formula  symmetry  case  theory  remark  result
bare Pt(111) slab  -  reaction Hf(MeCp)2Me2 → Hf(MeCp)Me2* + MeCp* (Hf(MeCp)2Me2 = dimethylbis(methylcyclopentadienyl)hafnium), 1.07 nm² cell  r²SCAN+rVV10  this method missed its lab check on barriers; a higher saddle may lie on the way; a lower, reacted state exists; crowded by its periodic images; its electronic state is in doubt; the saddle may be that of another motion  activation barrier from the adsorbed state 0.07 eV
TaSi2  P6222  randomly distributed substitutional Si on Ta sites, 5.8 per 100 lattice sites, or 17% of the Ta sites  PBEsol  many defects may have changed form on relaxing  typical Ta–Ta nearest-neighbor distance 3.20 Å; typical nearest-neighbor distance from Ta to Si 2.59 Å; typical Si–Si nearest-neighbor distance 2.53 Å
*CCHCHCCHC(C)O → *CCHCHCCHCC + *O over Rh(211)  -  -  RPBE//rev-vdW-DF2  -  intrinsic activation energy of the surface step, from the adsorbed reactant 1.08 eV
Si-O bond cleavage in Si(OH)3-OH by NH3 in aqueous solution  -  3 further explicit waters, etchant at 1 mol/L, associative path  DLPNO-CCSD(T)/CBS//B3LYP-D4 plus ωB97M-V/SMD solvation  this method missed its lab check  free energy of the pre-reaction complex with respect to the isolated reactants at 25 °C 15.0 kJ mol⁻¹; Gibbs energy of activation Δ‡G for TS1 measured from the isolated reactants (formation of the Si-N bond, 25 °C) 58.1 kJ mol⁻¹; ΔG for forming the first intermediate, an adduct, from the separate reactants at 25 °C 43.4 kJ mol⁻¹; Gibbs free energy change from the separated reactants to the second intermediate, an adduct, at 25 °C 118.8 kJ mol⁻¹; free energy of the product complex with respect to the isolated reactants at 25 °C 45.7 kJ mol⁻¹
reaction Ti(N(CH3)2)3(Cp)* + H* → Ti(N(CH3)2)3* + CpH* on Si-terminated C54-TiSi2(111)  -  -  harmonic transition-state theory on RPBE//rev-vdW-DF2  the saddle is only one stage's, and another may be higher; DFT didn't follow the whole path  log₁₀(k1/s⁻¹), forward step, per site with θ = 1 for each adsorbed reactant, T = 200 °C -5.3; log₁₀(k1/s⁻¹), forward step, per site with θ = 1 for each adsorbed reactant, T = 300 °C -1.8; log₁₀(k1/s⁻¹), forward step, per site with θ = 1 for each adsorbed reactant, T = 400 °C 0.7; log₁₀(k_−1/s⁻¹), reverse step, per site with θ = 1 for each reacting adsorbate, T = 300 °C 0.8
imidazole adsorbed on Ru(0001), with a full layer of H in fcc hollows  -  coverage 0.99 per nm², intact  r²SCAN+rVV10  -  shortest non-bonded adsorbate C to surface Ru distance 3.62 Å
HfO2  Pca21  interstitial H, charge -1, C1 symmetry, local vibrational mode: the 3rd highest of 3  r2SCAN  -  change in harmonic wavenumber upon deuteration at the defect's H site -273.5 cm-1; H/D wavenumber ratio in the harmonic approximation on deuteration of the defect 1.322
ZrSi  Cmcm  0.2 at.% excess Zr  PBEsol + transition-state theory with r²SCAN vibrations  the same calculation in r2SCAN missed its lab check on diffusion in compounds; a lower path may exist  -d ln D/d(1/kBT) at 300 °C, D being the net-transport (not tracer) diffusivity of Zr along a 4.08 eV; lg D of Zr parallel to a at 100 °C, mass-transport diffusivity rather than tracer diffusivity, D in cm² s⁻¹ -57.7; lg D of Zr parallel to a at 300 °C, mass-transport diffusivity rather than tracer diffusivity, D in cm² s⁻¹ -38.5; lg D of Zr parallel to a at 400 °C, mass-transport diffusivity rather than tracer diffusivity, D in cm² s⁻¹ -33.1